Calculated properties

Task: estimate the r2SCAN + Boltzmann transport with a constant mean free path result for In4La3Ge (I4/mcm) (after r2SCAN structural relaxation) (remark: this method missed its lab check; the mean Hall coefficient's sign depends on the scattering that is assumed; the bands' parts of the mean Hall coefficient nearly cancel, so unequal scattering could change even its sign).
Answer: low-field Hall coefficient R_0 for H ∥ a at T = 295 K -0.569 ×10⁻¹⁰ m³/C, initial slope dρ_H/dB of the ordinary Hall resistivity at 295 K for B ∥ c (negative if electron-like) 7.03 ×10⁻¹⁰ m³/C and orientation-averaged normal Hall coefficient at 295 K (low field, negative for n-type conduction) 1.96 ×10⁻¹⁰ m³/C

Task: estimate the PBE0-D3(BJ)/SMD//B3LYP-D4 result for the aqueous cleavage of the Si-O bond of Si(CH3)3-OSiH3 (a cluster model of a low-k organosilicate) by NH2OH (by its O) (explicit solvation by 3 further H2O, 1 mol dm⁻³ etchant, by an associative mechanism) (remark: this method missed its lab check).
Answer: free energy of the pre-reaction complex with respect to the isolated reactants at 25 °C 29.3 kJ mol⁻¹, relative Gibbs energy of TS1 (Si-O formation, 25 °C, separated reactants taken as zero) 97.5 kJ mol⁻¹, Gibbs free energy change for forming the intermediate adduct from the separated reactants at 25 °C 90.5 kJ mol⁻¹, ΔG(isolated reactants → transition state 2) for cleavage of the Si–O bond at 25 °C 113.8 kJ mol⁻¹ and Gibbs free energy change from the separated reactants to the product complex at 25 °C 44.2 kJ mol⁻¹

Task: estimate the rev-vdW-DF2 result for atomic B adsorbed on Ru/Si-terminated CsCl-type RuSi(110) (remark: this method missed its lab check).
Answer: ΔE_form (ref. BH3(g) and H2(g)) -0.20 eV

Task: estimate the PBE0-D3(BJ) result for gaseous Cu(hfac)(NH3) (hfac: hexafluoroacetylacetonato).
Answer: total dipole moment 7.19 D, highest occupied molecular orbital eigenvalue, ε_HOMO -6.10 eV, theoretical E_LUMO − E_HOMO 4.14 eV, ZPE 277.9 kJ mol⁻¹, standard entropy S° at 298 K 539 J/(mol K) and harmonic IR peak position of the most intense band 1185 1/cm

Task: estimate the RPBE//rev-vdW-DF2 result for the elementary step Si2H6* + I* → SiH3SiH2* + HI* on HfSi(210) with Si termination (b < c < a setting).
Answer: energy barrier measured from the isolated adsorbed reactants 1.47 eV

Task: estimate the scalar-relativistic Hartree-Fock result for the S–Mo pair (neutral atoms, isolated) (lowest state found, referenced to the free atoms) (remark: not checked against measurements).
Answer: interaction energy ΔE_int at 1.8 Å 1.817 eV and interaction energy ΔE_int at 2 Å -0.374 eV

Q: What does RPBE on rescaled r2SCAN geometries give for a freestanding 0.84 nm (001) film of NiSi (Pnma) (12 atomic layers thick, terminated on each side by Si 0.59 Å above the next Ni plane before relaxation, current in the [010] direction at 300 K) (remark: not checked against measurements; a slightly lower magnetic state may exist)?
A: The ballistic conductance per unit width is 7.03 G₀/nm, the ballistic conductance per unit cross-sectional area is 0.642 ×10¹⁵ S/m², the ballistic conductance per unit area relative to bulk is 1.14 and the conductivity relative to bulk at the same constant relaxation time is 0.820.

Q: What does a mean-field microkinetic model on r2SCAN+rVV10//rev-vdW-DF2 (worse than guessing on published processes) give for plasma-free ALD of Rh metal on Rh(211) with [RhCl(PF3)2]2 and H2 (doses: 10 Pa for 2 s then 100 Pa for 10 s, with 5 s purges) (remark: this model missed its lab check; every site acts as a step edge in the model; the slab's lower magnetic state isn't used; self-limited growth)?
A: The net Rh gain per ALD cycle at a substrate temperature of 200 °C is 4.2 atoms/nm², the net Rh gain per ALD cycle at a substrate temperature of 300 °C is 5.2 atoms/nm² and the net Rh gain per ALD cycle at a substrate temperature of 400 °C is 7.5 atoms/nm².

Task: estimate the r2SCAN+rVV10//rev-vdW-DF2 result for the reaction SiHCl2* → SiHCl* + Cl* on Ir(111) (remark: not checked against measurements).
Answer: ΔE of reaction with adsorbates at infinite separation -0.60 eV

Q: What does r2SCAN+rVV10 give for an inhibitor layer of aniline (bound by aniline → C6H6N* + H*, opening a bond of the surface) on dehydrated a-SiO2 (1.4 free OH nm⁻², strained and exposed Si) (cell footprint 1.45 nm²) (remark: this method missed its lab check on layers' densities and losses; one more molecule would fit; one patch of a glass that a learned potential made; sensitive to the site; the slab has a lower form)?
A: The differential reaction energy per molecule between coverages of 0.7 and 1.4 nm⁻² is -1.76 eV and the differential reaction energy per molecule between coverages of 1.4 and 2.1 nm⁻² is -1.06 eV.

Q: What does optB88-vdW//rev-vdW-DF2 give for Al/Rh-terminated RhAl(110) with adsorbed CH3CCHCCH2 (remark: the same calculation in rev-vdW-DF2 missed its lab check)?
A: The ΔE_form (ref. CH4(g) and H2(g)) is 4.95 eV.

Task: estimate the PBE0-D3(BJ)/SMD//B3LYP-D4 result for the aqueous YCl2(H2O)-OY(OH)2(H2O) + HF + H3O⁺ reaction (Y–O cleavage, Y2O3 cluster model) (1 M pre-complexed etchant, +3 explicit H2O, new metal-ligand bond forms first) (remark: this method missed its lab check; the metal has fewer neighbors than in many solids, so may react far more easily than its film; the metal may hold too few waters; ωB97M-V's barriers on metals are below measured ones; forms with a further bridge, which can be much lower, were left out).
Answer: ΔG‡ at 25 °C (maximum rise in G from the reactants or any prior minimum) 48.8 kJ mol⁻¹ and base-10 logarithm of the per-bond Eyring rate in s⁻¹ at 25 °C and a pre-associated etchant concentration of 1 mol L⁻¹ 4.2

Task: estimate the r2SCAN+rVV10 result for a surface Mg atom (bonded to 5 O, and to C of the adsorbate; 0.1 Å above the adsorbate-free surface's top heavy atom) beside intact adsorbed CF2 on clean MgO(100) (areal coverage of 0.71 per square nanometer) (remark: at best metastable, as a reacted form is lower).
Answer: shortest Mg–O bond length 1.97 Å, longest Mg–O bond length 2.42 Å and Mg–C bond length to the adsorbate 2.14 Å

Q: What does HSE06 ΔSCF on r2SCAN geometries give for an O atom (neighbours Ga at 1.96 Å (which has 5 O), In at 2.05 Å (5 O), In at 2.09 Å (6 O)) in amorphous 2:3:1 indium-gallium-zinc oxide (no defects, quench #2) (remark: not checked against measurements; a learned potential made the glass)?
A: The O 1s chemical shift in binding energy, referenced to the average of all O sites in the defect-free film is -0.74 eV.

Task: estimate the HSE06 on r2SCAN+rVV10 geometries result for wurtzite GaN with Mg on 16.7% of the cation sites and Nb on 8.33% of the cation sites (stress-free, one quasi-random Ga36Mg8Nb4N48 cell, uniform polarization reversal through the layered hexagonal structure) (remark: not checked against measurements).
Answer: switching barrier E_b 324.2 meV per formula unit

Q: What does r2SCAN+rVV10 give for the removal of one surface atom as SnCl4(g) on hydroxylated rutile SnO2(110), with 4.7 terminal OH and 4.7 bridging OH per nm², after replacing 7.0 OH per nm² by Cl (1.29 nm² cell) (remark: not checked against measurements; an upper bound; sensitive to the slab's thickness)?
A: The lowest removal energy found among the sites, with any ligands supplied by the surface is 6.23 eV.

Task: estimate the ωB97M-V/SMD//B3LYP-D4 result for the aqueous oxidation of the Si-Si bond of SiF2-Si on an edge of a ten-atom cage cut from silicon and capped with H, as on a (100) face (a cluster model of silicon) by peracetic acid (1 M etchant, +3 explicit H2O, multi-step oxidation) (remark: this method missed its lab check).
Answer: ΔE_el(separated reactants → reactant complex) -36.2 kJ mol⁻¹, electronic energy change from the isolated reactants to the first TS (silicon–oxygen bond formation and hydrogen transfer) -21.7 kJ mol⁻¹, electronic energy of the adduct intermediate relative to the separated reactants -36.6 kJ mol⁻¹, electronic energy of the second transition state relative to the separated reactants (Si-O forms, Si-Si breaks, O-O breaks and H transfer) -9.0 kJ/mol and electronic energy change from the isolated reactants to the product complex -565.6 kJ mol⁻¹

Q: What does r2SCAN on r2SCAN+rVV10 geometries give for the reaction Si-H + H2 → Si-H + H2 of one molecule with one Si-H bond in amorphous Si44N62H26 (a model of SiN:H at 20 at.% H concentration) (scissile bond 1.49 Å, one site picked for a low-lying TS, Si reaction center bound to 1 H and 3 N, departing H bound to 1 Si) (remark: the same calculation in r2SCAN+rVV10 missed its lab check on reaction energies; the glass is a bond-switching model; an exchange, so it measures only a rearrangement of the glass)?
A: The reaction energy E_rxn (w.r.t. the isolated molecule and bare glass, by-product outgassed, negative if downhill) is 0.00 eV.

Task: estimate the PBEsol result for perovskite SrTiO3 with 1 La for Sr and 1 Al for Ti in 4 formula units (lowest arrangement found, (001) film at -3% biaxial strain, space group P2, pseudocubic axes a ≤ b, single domain at 0 K and fixed strain) (remark: the same calculation in r2SCAN+rVV10 missed its lab check; for one orientation of the dopants; r2SCAN+rVV10 missed a lab check of how strain shifts anatase's soft mode; omits the quantum motion that keeps real SrTiO3 non-polar).
Answer: electric-field-induced polarisation at 1 MV/cm along the softer of the two film-normal directions 9.65 μC cm⁻² and ESD (1 MV/cm, field normal to film, softer sense) 4.28 J/cm³

Task: estimate the RPBE//rev-vdW-DF2 result for the reaction H2O* → OH* + H* on Si-terminated tetragonal MoSi2(112) precovered with 12.1 O per nm² (1.24 nm² cell) (remark: not checked against measurements; the surface itself rearranges; the layer rearranges into a higher form than its reference, and a lower one may exist; the layer has a lower arrangement that the search missed; may include a further rebuilding of the surface).
Answer: ΔE of reaction with adsorbates at infinite separation -0.86 eV

Q: What does r2SCAN on HSE06 geometries give for the (Au_Si + C_i) complex in diamond cubic Si (charge -2, spin 1/2, about Cs symmetry, nucleus: Si with 4 Si at 2.34 to 2.36 Å, 3.23 Å from the atom with the most spin, mean of 2 alike) (remark: another electronic state than HSE06's)?
A: The site spin magnetisation (Voronoi-cell integration) is 0.008 electrons.

Task: estimate the HSE06 result for the Cu_La defect in hexagonal La2O3 (most stable geometry for each charge state) (remark: the supercell may bias an open shell's anisotropy; not checked against measurements).
Answer: change in formation energy per unit tensile biaxial strain in the (001) plane for charge state -1 with the Fermi level at the valence band maximum -53 meV/%, strain sensitivity of the defect formation energy under [100] uniaxial tensile stress, signed minimum over orientations (q = -1, Fermi level at VBM) -49 meV/% and max ∂E_form/∂ε for [100] uniaxial stress, tension positive, maximum taken over orientations, charge state q = -1, ε_F = VBM 11 meV/%

Task: estimate the RPBE result for an adsorbed Al atom on Al-terminated ScAl(100) (CsCl structure) (non-reconstructed surface, lowest-γ termination) (remark: the same calculation in r2SCAN missed its lab check on pure metals' adatoms).
Answer: migration energy 0.20 eV and activation energy Q for diffusion, formation plus migration, at exact stoichiometry and 300 °C 1.17 eV

Q: What does B2GP-PLYP-D3(BJ)//ωB97X-D3(BJ) give for the gas-phase dissociative electron attachment e⁻ + RhCp(chd) → RhCp⁻ + chd (chd: 1,3-cyclohexadiene) (remark: not checked against measurements)?
A: The thermodynamic threshold (T = 0 K) is 3.26 eV.